First-principles data

With HSE06 hybrid DFT, we obtain for GaIn$_{5}$As$_{6}$ (P31m, trigonal) (lattice parameters set to In$_{5}$GaP$_{6}$ values) a calculated band gap of 1.11 eV.
With PBEsol+D3(BJ), we obtain for γ-Ge$_{3}$N$_{4}$ (Fd$\bar{3}$m, cubic) (uniaxial strain ε = +3% along [111]) a V/N of 10.0 A^3/atom.
Calculations on Fe$_{2}$Si (P$\bar{3}$m1, trigonal) (+0.5% equibiaxial strain in (0001)) with DFT (PBEsol) yield an electronic density of states near the Fermi level (within about 0.2 eV) of 0.575 states/eV per atom, a spin polarisation near the Fermi level of 53.56 %, a maximum local spin moment of 2.558 Bohr magnetons, an energy relative to the unstrained structure of 0.875 meV/atom and a ⟨σ$_{∥}$⟩ (tension positive) of 2.722 GPa.
With HSE06 hybrid DFT, we obtain for ordered Hg$_{0.25}$Zn$_{0.75}$Te (R3m, rhombohedral) a calculated E$_{g}$ (direct) of 1.226 eV.
Experiment gives NaBF4 (Cmcm) a formation enthalpy of -1774 kJ/mol (single crystal, 298 K). With r²SCAN-L, we obtain for orthorhombic NaBF$_{4}$ (remark: doubtful: it includes the strain energy of another functional's geometry) an E$_{form}$ of -2.98 eV per atom.
With HSE06 hybrid DFT, we obtain for BiAuBa$_{2}$ (Fm$\bar{3}$m, cubic) a calculated E$_{g}$ (direct) of 1.180 eV.
With GAM, we obtain for ScCsTe$_{2}$ (C2/c, monoclinic) a CBM effective mass of 1.80 m_e.
Calculations on PbAlMn (I4mm, tetragonal) with HSE06 hybrid DFT (remark: doubtful: it relaxed to a cell whose proportions differ from the given one's by over 8%) yield a total magnetic moment per atom of 1.38 μ_B/atom.
With mBEEF, we obtain for Be$_{6}$S$_{5}$O (P31m, trigonal) (-0.8% equibiaxial strain in (0001)) a V/N of 12.7 A^3/atom.
With GFN1-xTB (tight binding), we obtain for Ga2Al2As3Sb (Fmm2) a Debye temperature derived from elastic moduli of 263.5 K.
Calculations on In7AlSb8 (R3m) with PET-MAD-S 1.6+D3(BJ) (machine-learned potential) yield an E$_{form}$ of -0.20 eV per atom.
With DD-r²SCANH, we obtain for Fr$_{2}$PIBr$_{4}$ (I4mm, tetragonal) a calculated E$_{g}$ (direct) of 4.298 eV.
Calculations on Ta$_{2}$W$_{5}$Nb (I4/mmm, tetragonal) with r²SCAN+SOC yield an E$_{form}$ of -0.08 eV per atom.
With HSE06 hybrid DFT, we obtain for Li$_{2}$MgSiSe$_{4}$ (Pmn2$_{1}$, orthorhombic) an incompressibility of 36 GPa.
With MS2, we obtain for Y$_{2}$CF$_{2}$ (P$\bar{3}$m1, trigonal) a calculated E$_{g}$ (direct) of 1.482 eV.
Calculations on Ru$_{3}$Pt (Pm$\bar{3}$m, cubic) with DFT-LDA (remark: without LO-TO splitting) yield a highest-frequency Γ mode without LO–TO splitting of 198 cm⁻¹.